DFT results

Calculations on ordered Zr₀.₃₇₅Ti₀.₆₂₅Si (Pmm2) with DFT (PBE) yield a distance from Si to its farthest first-shell neighbor of 3.265 Å.
With DFT-LDA, we obtain for ordered Ge₀.₃₇₅Si₀.₆₂₅ (Amm2) (uniaxial strain ε = -1.6% along [010]) a distance from Si to its farthest first-shell neighbor of 2.379 Å and an average transverse strain of 0.334 %.
Calculations on SnZnSi2O6 (C2/c) (+1.5% biaxial strain in the (100) plane) with r2SCAN meta-GGA yield a distance from Si to its farthest first-shell neighbor of 1.647 Å and a strain component in the direction normal to (100) of -1.002 %.
Calculations on SnCSi₂O₈ (C2) (at 4 gigapascals) with DFT (PBE) yield a distance from Si to its farthest first-shell neighbor of 1.657 Å and a ΔV/V of -8.940 %.
With DFT (PBEsol), we obtain for lithium disilicate (Li₂Si₂O₅) (Ccc2) (biaxially strained by +1% in the (001) plane) a distance from Si to its farthest first-shell neighbor of 1.667 Å and a strain component in the direction normal to (001) of -0.583 %.
With DFT (PBEsol), we obtain for SnGeSi₂O₈ (Cmm2) (uniaxial strain ε = +1.2% along [100]) a distance from Si to its farthest first-shell neighbor of 1.900 Å.
With r²SCAN+D3(BJ), we obtain for SiPCl (P1) a distance from Si to its farthest first-shell neighbor of 2.140 Å.
With DFT (PBEsol), we obtain for WMoGeSi₃ (Amm2) (biaxially strained by +1% in the (100) plane) a distance from Si to its farthest first-shell neighbor of 2.736 Å and a strain component in the direction normal to (100) of -0.349 %.